{"compound": "bare W(110)", "system": "dichlorobis(cyclopentadienyl)hafnium adsorbed on a full inhibitor layer of acetylacetone (enol) (bound by Hacac → C5H7O2* + ½ H2; 2.7 per nm²), 1.48 nm² cell", "method": "transition-state theory on r2SCAN+rVV10", "remark": "not checked against measurements; with estimated vibrations", "log10 of the rate constant of molecular desorption in s⁻¹ (150 °C)": 12.6}
{"compound": "a Ga dangling bond (backed by two As and one O) near the interface of Al2O3 on Ga-terminated GaAs(001)", "system": "0.5 Å into the GaAs from interface 2, the lower cation-terminated (001) face of GaAs against Al2O3, total charge 0, reaction: Ga• + H2O → Ga-OH + H", "method": "r2SCAN+rVV10", "remark": "one path at one site in one model; the released atom ends up bonded, not free; not checked against measurements", "energy of the transition state relative to the neutral dangling bond alone and H2O in the gas [eV]": 0.18}
{"compound": "tetragonal PbTiO3", "system": "W in an interstitial position (W_i), dopant-favourable growth limit, μ_W − μ_W(elemental) = -1.73 eV", "method": "r2SCAN with HSE06 band edges", "remark": "a lower state may be missing; an unsure finite-size correction; the guest may have taken a host atom's site; not checked against measurements", "formation energy with Fermi level at valence band top (charge +6) [eV]": -5.72, "formation energy with Fermi level at valence band top (charge +5) [eV]": -3.99, "formation energy with Fermi level in mid gap [eV]": 3.45}
{"compound": "rock-salt MgO", "system": "(111) film clamped to the lattice of NbN, space group R-3m", "method": "PBEsol", "remark": "not checked against measurements", "strain energy relative to the stress-free cell [meV per formula unit]": 68.8, "mean in-plane stress (positive if tensile) [GPa]": 13.5, "imposed biaxial strain (positive if tensile) [%]": 4.06}
{"compound": "HCl-adsorbed rutile SnO2(110) (surface density 0.8 HCl nm⁻², no preadsorbed species)", "system": "1.29 nm^2 surface supercell", "method": "r2SCAN+rVV10", "remark": "sensitive to the slab's thickness", "shift of the vacuum level from the unmodified surface (against the potential deep in the slab) [eV]": -0.01}
{"compound": "clean Ru(0001) surface", "system": "1,2,4-triazole adsorbed, lateral cell area 1.01 nm², under 10 Pa of gas", "method": "transition-state theory on optB88-vdW//r2SCAN+rVV10", "remark": "not checked against measurements", "log10 of the equilibrium fractional coverage by the intact molecule, ignoring reactions (250 °C)": -2.7}
{"compound": "acetone adsorbed on amorphous SiO2 with 4.1 Si-CH3 per nm²", "system": "intact molecule, surface coverage 0.69 nm^-2", "method": "r2SCAN+rVV10", "remark": "one small patch, and a learned potential made the glass; at best metastable, as a reacted form is lower in r2SCAN+rVV10", "net Bader charge on the adsorbate [e]": 0.00, "vacuum level shift on adsorption [eV]": -0.15}
{"compound": "elementary step CHC* + * → CH* + C* on Ni(111)", "method": "rev-vdW-DF2", "remark": "this method missed its lab check", "activation barrier from the adsorbed reactant [eV]": 1.30}
{"compound": "gaseous Sn(nBu)Cl2⁻", "system": "singlet, anion of: butyldichlorotin", "method": "ωB97X-D3(BJ)", "zero-point energy [eV]": 3.361}
{"compound": "3-layer stack of GaSe in AbbA CaaC AccA stacking", "system": "atomic planes listed from the bottom, A/B/C for anions and a/b/c for cations", "method": "HSE06 on r2SCAN+rVV10 geometries", "remark": "not checked against measurements", "share of the conduction band minimum on layer 2 from the bottom [%]": 41, "share of the conduction band minimum on layer 3 from the bottom [%]": 30}
{"compound": "free-standing (010) slab of polar orthorhombic (Pca21) HfO2 with 6 cation layers", "system": "polar along c, peroxide formed by adding 1 O to each face of the 26 Å² cell", "method": "r2SCAN+rVV10", "remark": "the same calculation in HSE06 missed its lab check; the k-mesh can miss a band edge", "ionisation energy (from the bulk band edge, mean of both faces) [eV]": 7.82}
{"compound": "an isolated pair of neutral Ar and Sr atoms", "system": "lowest electronic state found, relative to the separate atoms", "method": "scalar-relativistic CCSD(T)", "remark": "not checked against measurements", "interaction energy (0.9 Å apart) [eV]": 210.6, "interaction energy (1 Å apart) [eV]": 142.7, "interaction energy (1.2 Å apart) [eV]": 70.58, "interaction energy (1.3 Å apart) [eV]": 50.39, "interaction energy (1.4 Å apart) [eV]": 36.20, "interaction energy (1.5 Å apart) [eV]": 26.18}